First-principles data

| Formula | Symmetry | Case | Method | Remark | Result |
|---|---|---|---|---|---|
| breaking of the silicon–silicon bond in Si(SiH₃)₂(OH)-SiH₃ (a molecular model of silicon) by the F⁻ anion with the NH₄⁺ cation in water | - | 3 further explicit waters, etchant at 1 mol/L, its parts already together, associative path | ωB97M-V/SMD//B3LYP-D4 | this method missed its lab check | gas-phase electronic energy component of the Gibbs free energy of activation at 25 °C -5.9 kJ/mol; continuum solvation contribution to ΔG‡ at 25 °C 13.6 kJ/mol; ΔZPE‡ at 25 °C 2.7 kJ/mol; thermal enthalpy correction to ΔG‡ (excluding ZPE) at 25 °C 1.4 kJ/mol; −TΔ‡S (25 °C) 52.0 kJ/mol |
| rutile TiO₂ supercell (8 formula units) containing 1 interstitial H plus 1 Bi substituting for Ti | - | lowest arrangement found, stress-free, space group P1 | DD-PBE0 on r2SCAN+rVV10 geometries | not checked against measurements | calculated band-gap energy 2.72 eV |
| Si(100)-(2×1):F with one F on each dimer atom | - | etch step (*Si)SiF3 → *SiF + SiF2(g) (SiF2 leaving; once the site has reacted with 2 F2), 1.18 nm² cell | transition-state theory on r2SCAN+rVV10 | this method missed its lab check on barriers; the products lie above the transition state | log10 of the barrier-crossing rate constant in s⁻¹ at 25 °C -24.6; log10 of the barrier-crossing rate constant in s⁻¹ at 250 °C -8.4; log10 of the barrier-crossing rate constant in s⁻¹ at 600 °C 0.2 |
| heavily gallium-doped 4H-SiC (P6_3mc) with 0.781% silicon-site substitution (3.8×10²⁰ cm⁻³) | - | periodic array of neutral dopants, site beside 4 C (hexagonal), at the undoped r2SCAN lattice, site symmetry 3m, no spin-orbit coupling | LAK on r2SCAN geometries | not checked against measurements; another form is close in energy, and other methods may prefer it; its carriers are neither clearly free nor bound | band velocity relative to the undoped band's (corrected for the array's band folding, valence band, at the level that one hole per dopant would reach) 0.96; percentage of spectral weight left in the unfolded valence band at the level reached if each dopant contributed one hole 57 %; share of the band on Ga (valence band, at the level that one hole per dopant would reach) 4.8 %; share of the band on the replaced atom before doping (valence band, at the level that one hole per dopant would reach) 0.2 % |
| bare Cu(111) slab | - | reaction CH3S* + H2 → MeSH + H* at a full inhibitor layer of methanethiol (bound by MeSH → CH3S* + ½ H2; 6.1 per nm²), 1.48 nm² cell | rev-vdW-DF2//r2SCAN+rVV10 | r2SCAN+rVV10 missed its lab check on layers' densities and losses; a higher saddle may lie on the way | transition-state energy relative to the adsorbed state 1.02 eV; transition-state energy relative to the separated reactants 0.97 eV |
| non-crystalline HfO₂ with 6.7 surface OH groups per square nanometer | - | reaction O-H* + Ru(EtCp)2 → O-Ru(EtCp)* + EtCpH (Ru(EtCp)2 = bis(ethylcyclopentadienyl)ruthenium) at a full inhibitor layer of acetylacetone (enol) (bound by Hacac + OH* → C5H7O2* + H2O; 3.3 per nm²), less one molecule per cell,, 1.19 nm² cell, gas at 10 Pa | transition-state theory on optB88-vdW//r2SCAN+rVV10 | not checked against measurements; a higher saddle may lie on the way; from a constrained structure, not a true saddle; one patch of a glass that a learned potential made; with estimated vibrations | log10 of the reverse rate constant in s⁻¹ at 250 °C 6.8; log10 γ (γ = reaction probability per collision) at 250 °C -26.2 |
| gas-phase dissociative ionization e⁻ + C2H3F → CHF=CH + H⁺ + 2 e⁻ | - | parent molecule: fluoroethylene | PBE0-D3(BJ)//ωB97X-D3(BJ) | - | thermochemical threshold at 0 K 18.40 eV |
| the reaction CH2CCHCH* → CHCHCCH* + H* on Rh(111) | - | - | rev-vdW-DF2 | this method missed its lab check | transition-state energy relative to the adsorbed reactant 0.53 eV |
| CoH(PF₂)(PF₃)₂ on Al/Co-terminated CoAl(110) | - | - | rev-vdW-DF2 | this method missed its lab check; the program warned about an electronic state; some starts fell apart, so it may be short-lived | E_f (vs. Co(s), HF(g), PH₃(g), H₂(g)) -8.09 eV |
| tetragonal HfSiO₄ | I4₁/amd | Bi_Hf defect, in its lowest form at each charge | r2SCAN | the supercell may bias an open shell's anisotropy; not checked against measurements | lowest eigenvalue of the elastic dipole tensor in charge state 0 (positive for lattice expansion) 12.3 eV; median of the three elastic dipole tensor eigenvalues for the defect with charge 0 (positive when the crystal tends to expand) 12.3 eV; highest principal component of the elastic dipole tensor, P_max (charge state 0, positive for expansion of the host) 14.1 eV |
| the aqueous cleavage of the Si-H bond of Si(SiH3)(OH)2-H (a cluster model of silicon) by HF | - | 3 further explicit waters, etchant at 1 mol/L, associative path | ωB97M-V/SMD//B3LYP-D4 | this method missed its lab check | effective activation Gibbs energy at 25 °C (maximum rise above the lowest preceding minimum, reactants included) 64.4 kJ/mol; log10 of the Eyring rate constant per bond (s⁻¹) at 25 °C and 1 M etchant 1.5; decimal logarithm of the second-order Eyring rate coefficient per bond in dm³ mol⁻¹ s⁻¹ at 25 °C and infinite dilution 1.5 |
| amorphous Si3N4 with 4.3 NH2 and 4.3 NH per nm² | - | reaction [C2F3O2]* + MoCl5 → Cl* + [C2F3O2]MoCl4 at a full inhibitor layer of CF3COOH (bound by CF3COOH + NH2* → C2O2F3* + NH3; 3.4 per nm²), 1.16 nm² cell, gas at 10 Pa | transition-state theory on optB88-vdW//r2SCAN+rVV10 | not checked against measurements; its edge-sharing tetrahedra may be unusually reactive; one patch of a glass that a learned potential made; the slab has a lower form; with estimated vibrations | log10 of the rate constant from the adsorbed state in s⁻¹ at 400 °C -3.7 |
| Zn-doped polar orthorhombic Hf₀.₅Zr₀.₅O₂ (Pca2₁) with Zn on 3.12% of cation sites and charge-compensating vacancies on 1.56% of O sites | - | stress-free, one quasi-random Zr16Hf15ZnO63 cell | r2SCAN+rVV10 | not checked against measurements | lattice constant a 5.243 Å; b 5.038 Å; c-axis lattice parameter 5.076 Å |
| reactant complex of the gas-phase reaction Hf(N(CH3)2)3Cp + SiH3NHSiH3 → Hf(N(SiH3)2)(N(CH3)2)2Cp + HN(CH3)2 | - | singlet; second reactant: a molecular model of an imide bridge; surface modeled: silicon nitride | ωB97M-V//ωB97X-D3(BJ) | not checked against measurements | enthalpy relative to the separated reactants at 298 K -34.3 kJ/mol |
| post-reaction complex of the ligand exchange MoOF₄ + BH₃ → MoH(O)F₃ + BH₂F in the gas phase | - | singlet | ωB97X-D3(BJ) | - | distance between the Mo and F atoms whose bond is broken in the reaction 2.27 Å; Mayer bond order (MBO) of the Mo–F bond cleaved during the reaction 0.22; distance between the B and H atoms whose bond is broken in the reaction 1.45 Å; Mayer bond order (MBO) of the B–H bond cleaved during the reaction 0.36; Mo-H bond distance (bond that forms during the reaction) 1.81 Å; Mayer bond order of the Mo–H bond formed in the reaction 0.57 |
| fluorine-on-oxygen substitutional defect in InGaZnO₄ (amorphous, low density, 5.24 g/cm³) | - | at an O site originally bonded to Ga at 1.87 Å, In at 2.11 Å, In at 2.15 Å | HISS | a learned potential made the glass; not checked against measurements; one site in one model | energy change on filling the oxygen vacancy from ½F₂ (charge 0 before and +1 after, Fermi level at the conduction band edge, negative if favourable) -3.86 eV; energy change on filling the oxygen vacancy from ½F₂ (charge +2 before and +1 after, Fermi level at the conduction band edge, negative if favourable) -5.12 eV |
| the gas-phase reaction cyclo[C(CH3)(SiCl3)CHCHCHCH] → cyclo[C(CH2)CHCHCHCH] + SiHCl3 | - | - | ωB97M-V//PBE0-D3(BJ) | this method missed its lab check on main-group barriers | activation enthalpy of an individual reaction step at 298 K 342.7 kJ/mol |
| OH- and H-passivated Ge(100)-2×1 (one of each per dimer, OH lining one side of the row and H the other) | - | Hf atom (in C9H24HfN3; bonded to 3 N, and to O of the surface) of the adsorbed product of the step O-H* + Hf(NEtMe)4 → O-Hf(NEtMe)3* + HNEtMe, coverage 0.78 per nm² | HSE06 ΔSCF on r2SCAN+rVV10 geometries | its lab check passed, but had no case like this; its calibration, in a metal, may not carry over; the product may have lower forms; less sure for a transition metal in a compound | Hf 4f7/2 BE (vs. E_vac of the adsorbate-free surface, one-point calibration to experiment) 19.95 eV |
| cubic Mo | Im3̄m | Cd_Mo defect | r2SCAN + defect scattering theory | - | Δρ0/c in the dilute limit 5.91 μΩ cm per at.% |
| single gas-phase pair of neutral Zn and Kr atoms | - | lowest electronic state found, relative to the separate atoms | scalar-relativistic ωB97M-V | not checked against measurements | interaction energy at a separation of 0.25 Å 10950.0 eV; interaction energy at a separation of 0.3 Å 7146.8 eV; interaction energy at a separation of 0.35 Å 4740.4 eV; interaction energy at a separation of 0.4 Å 3298.2 eV; interaction energy at a separation of 0.45 Å 2371.2 eV; interaction energy at a separation of 0.5 Å 1727.4 eV |
| Si3Ge (P-4m2) with P on 6.25% of the Ge sites (7.5×10²⁰ cm⁻³) | - | ordered alloy, periodic array of neutral dopants, at the undoped r2SCAN lattice, no spin-orbit coupling | HSE06 on r2SCAN geometries | not checked against measurements | zone-folding-corrected Fermi velocity ratio vF(doped)/vF(undoped band) 1; Fermi-surface spectral weight of the unfolded band 96 %; P-derived fraction of the band at the Fermi level EF 3.8 %; band weight on replaced host atom (undoped, at FS) 1.7 % |
| the aqueous conversion of [Zr(CH4N2O)(OH)4(H2O)] (distorted octahedral, singlet, ligand bound by 1 carbonyl O) to [Zr(CH4N2O)(OH)4] (trigonal bipyramidal, singlet, ligand bound by 1 carbonyl O) | - | balanced by liquid water; ligand, in any protonation state: urea | ωB97M-V/SMD//B3LYP-D4 with no outer waters | not checked against measurements | ΔG⦵ at 25 °C 10.1 kJ/mol |
| amorphous In-Ga-Zn-O (In:Ga:Zn = 2:1:1) | - | Zn atom (bonded to 4 O; 2.82 Å from the defect) at an O vacancy (charge +2; the missing O was bonded to 3 In; nearest metals In at 2.2 Å, In at 2.5 Å, Ga at 2.7 Å, Zn at 2.7 Å and Zn at 2.8 Å) | HSE06 on r2SCAN geometries | such values missed their lab check; a learned potential made the glass; includes a lasting rearrangement of the glass | electric quadrupole interaction constant C_Q(⁶⁷Zn) 25.7 MHz |
| Ge-O scission by HF (aqueous, Ge cluster model Ge(GeH₃)₃-OH) | - | 3 further explicit waters, etchant at 1 mol/L, direct path with no adduct | ωB97M-V/C-PCM//B3LYP-D4 | this method missed its lab check; the change with temperature is unreliable | log10 of the Eyring rate constant per bond (s⁻¹) at 80 °C and 1 M etchant -1.2 |
| isolated Al₂O₃(100) slab of 3 cation layers built from the θ phase (C2/m) | - | indexed on a 11.8 × 2.9 × 5.6 Å cell, bare | one-shot HSE06 on r2SCAN+rVV10 orbitals and geometries | not checked against measurements | surface energy per unit area (mean of both faces) 1.00 J m-2; energy relative to the bulk α (corundum, R-3c) phase 384.9 meV per cation; energy of the crystal that it was cut from relative to the bulk α (corundum, R-3c) phase 45.1 meV per cation |
| Hf on In's site with added H near the interface of amorphous HfO2 on amorphous In3GaZn2O8 | - | 3.1 Å into the amorphous In3GaZn2O8 from interface 1 | HSE06 | one site in one model; not checked against measurements | binding energy of H relative to a free H atom (positive if bound), Fermi level at the VBM of amorphous In₃GaZn₂O₈ 4.73 eV; binding energy of H relative to a free H atom (positive if bound), Fermi level at midgap of amorphous In₃GaZn₂O₈ 3.59 eV; binding energy of H relative to a free H atom (positive if bound), Fermi level at the CBM of amorphous In₃GaZn₂O₈ 2.46 eV |
| amorphous In-Ga-Zn oxide (In:Ga:Zn = 1:2:1) | - | O atom (bonded to 1 Ga and 3 Zn; 3.62 Å from the defect) at interstitial H (charge +1; as a hydroxyl; nearest metals Ga at 2.4 Å, Ga at 2.4 Å, Zn at 2.4 Å, Ga at 2.7 Å and Zn at 2.8 Å) | LAK on r2SCAN geometries | such values missed their lab check; a learned potential made the glass | ¹⁷O QCC (C_Q) -2.30 MHz |
| hydrogen interstitial (H_i) in the vicinity of the SiO₂–4H-SiC(11̄00) interface | - | 2.0 Å into the 4H-SiC from interface 1, bonded to 1 C + 1 Si at charge +1, bonded to 1 C at charge -1, Fermi level at the VBM of 4H-SiC, against H2 molecules | HSE06 | one site in one model; not checked against measurements | formation energy of the +1 charge state 0.38 eV; formation energy of the 0 charge state 2.30 eV; formation energy of the -1 charge state 3.84 eV |
| bare WC(0001), ending in W | - | reaction Hf(NMe2)4 → Hf(NMe2)3* + NMe2* (Hf(NMe2)4 = tetrakis(dimethylamido)hafnium), 0.88 nm² cell, gas at 10 Pa | transition-state theory on rev-vdW-DF2//r2SCAN+rVV10 | this method missed its lab check on sticking probabilities; crowded by its periodic images; the product can fall back, so it assumes a further step that takes 1 s; with estimated vibrations | lg(r_net / s⁻¹) per site, competing pathways excluded, T = 150 °C -7.4; lg(r_net / s⁻¹) per site, competing pathways excluded, T = 250 °C -6.0; lg(r_net / s⁻¹) per site, competing pathways excluded, T = 350 °C -5.1; lg(r_net / s⁻¹) per site, competing pathways excluded, T = 450 °C -4.5 |
| orthorhombic Y₃Cu₄Si₄ | Immm | r2SCAN structure, axes a < b < c | HSE06 + Boltzmann transport with a constant mean free path | the same calculation in r2SCAN missed its lab check; so anisotropic that a polycrystal's value can lie far from the mean | apparent Hall density at T = 295 K based on the magnitude of the average RH 0.872 ×10²² cm⁻³; Hall mobility at 295 K normalized to a 1 nm mean free path 2.34 cm²/(V s) |
| F⁻ production by DEA to gas-phase TeOF with TeO as the neutral fragment | - | - | ωB97M-V//ωB97X-D3(BJ) | not checked against measurements | thermochemical threshold at 0 K 0.36 eV |
| OH-terminated MgO(111) (initial bridging hydroxyl density 13.1 nm⁻²) with 9.8 OH/nm² exchanged for Cl | - | reaction OH(surface) + 1/2 Cl2(g) → Cl(surface) + 1/2 O2(g) + 1/2 H2(g), 0.92 nm² cell | rev-vdW-DF2//r2SCAN+rVV10 | not checked against measurements; a rebuilt layer, which a real surface needn't reach; this coverage is unstable against its neighbours, or a lower structure was missed | coverage-averaged reaction energy, 0 → this coverage 1.90 eV |